Simulation summary

Q: What does transition-state theory on ωB97M-V//r²SCAN+rVV10 give for tris(dimethylamino)silane adsorbed on methylated amorphous SiO2 with 2.8 Si-CH3/nm² and 1.4 OH/nm² (model of SiOCH) (1.45 nm² supercell) (remark: not checked against measurements; one patch of a glass that a learned potential made; the slab may have a lower form)?
A: The Arrhenius activation energy of molecular desorption at 250 °C is 0.77 eV, the log10 of the molecular desorption rate constant in s⁻¹ at 150 °C is 9.3, the log10 of the molecular desorption rate constant in s⁻¹ at 250 °C is 11.1, the log10 of the molecular desorption rate constant in s⁻¹ at 350 °C is 12.3 and the log10 of the molecular desorption rate constant in s⁻¹ at 450 °C is 13.1.